Task: estimate the the study of doping limits (r2SCAN+rVV10, against HSE06's band edges) result for Cu4ZrTe4 (I-42m).
Answer: n-type doping limit below the conduction band minimum 0.951 eV and E_pin(p-type) − E_VBM 0.10 eV

Task: estimate the r2SCAN result for Ni2TiSi (Fm-3m).
Answer: theoretical bandgap energy 0.0 eV

Task: estimate the r2SCAN result for hexagonal ordered In0.25Al0.75Te (P63mc).
Answer: theoretical min. direct gap 1.84 eV

Q: What does derived from a search for surface states (r2SCAN) give for cubic PbZrO3 (Pm-3m) (remark: a learned potential puts a cut that couldn't be used 0.29 J/m² lower; the crystal distorts in a learned potential)?
A: The semilocal Eg(surface)/Eg(bulk) is 80 %.